First-principles data

Compound  Symmetry  System  Method  Remark  ¹⁷⁷Hf principal hyperfine coupling constant (smallest in magnitude) [MHz]  Principal component of A(¹⁷⁷Hf) with the second-largest magnitude [MHz]  ¹⁷⁷Hf A-tensor eigenvalue of largest magnitude [MHz]
monoclinic hafnium(IV) oxide  P21/c  nearest-neighbor Ti_Hf–N_i pair, charge 0, spin 1/2, about C1 symmetry, nucleus: Hf with 6 O at 2.03 to 2.25 Å and 1 N at 2.24 Å, 2.24 Å from the atom with the most spin  HSE06  hardly checked against measurements for such a metal; this charge is never the stable one; the isotropic part lacks core polarization  14.7  15.2  21.6
ordered Hf0.5Zr0.5O2  Pc  nearest-neighbor F_O–Y_Zr pair, polar orthorhombic phase, Hf and Zr in alternate (001) planes, charge +1, spin 1/2, on the O site with 1 Hf and 2 Zr at a mean 2.11 Å, about C1 symmetry, nucleus: Hf with 7 O at 2.09 to 2.24 Å, 2.12 Å from the atom with the most spin  HSE06  a lower, rearranged state exists; the isotropic part lacks core polarization  -18.0  -18.3  -20.1